DFT results

| Compound | Symmetry | Method | Remark | Enthalpy of formation [eV per atom] |
|---|---|---|---|---|
| HfZrS3Te | P3m1 | optB86b-vdW | - | -1.50 |
| AgCuHgSnTe4 | #82 | optPBE-vdW | - | -0.12 |
| Zr2TiCo6Sn3 | #71 | PBEsol | - | -0.42 |
| Pb2HgSnS4 | #25 | r2SCAN | - | -0.45 |
| ordered In0.8Al0.2P0.2Sb0.8 | #160 | r2SCAN | - | -0.24 |
| PdCuGa2 | P4/mmm | r2SCAN | - | -0.28 |
| ordered GaAlTe1.5Se1.5 | #8 | r2SCAN+rVV10 | - | -0.61 |
| Sc4In2O | #139 | LDA | doubtful: it includes the strain energy of another functional's geometry | -1.29 |
| ordered Ga1.5Al0.5AsBi | #156 | HSE06 | doubtful: it includes the strain energy of another functional's geometry | -0.21 |
| Ta3Ga2B2 | #71 | r2SCAN+SOC | - | -0.26 |
| Ca2Y4PtAu5 | #139 | r2SCAN | - | -0.96 |
| Mg3CuAl3Si2 | #189 | HSE06 | doubtful: it includes the strain energy of another functional's geometry | -0.13 |
| In5GaAs2Sb4 | Cm | PET-MAD-S 1.6 (machine-learned potential) | - | -0.27 |
| Nb3MoS8 | #160 | vdW-DF3-opt2 | - | -1.18 |
| ordered Cd0.75Zn0.25S | #25 | PBEsol | - | -0.68 |
| LiLuZn | #189 | PBEsol | - | -0.14 |
| B7PSb6 | #119 | r2SCAN | - | 0.27 |
| ordered Sr0.5Ca0.5MoO4 | #82 | revTPSS | doubtful: it includes the strain energy of another functional's geometry | -2.48 |
| Na7SbO6 | #146 | MACE-MPA-0 (machine-learned potential) | - | -1.54 |
| Rb2AcYTe4 | #10 | PET-MAD-S 1.6 (machine-learned potential) | - | -1.69 |
| Ca8Zn3Ag | P422 | HSE06 | - | -0.15 |
| Ba8P4SO | #12 | r2SCAN+D3(BJ)-ATM | - | -1.57 |
| VNiGa | #107 | r2SCAN | - | -0.28 |
| ZnPt2In | #25 | LDA | - | -0.43 |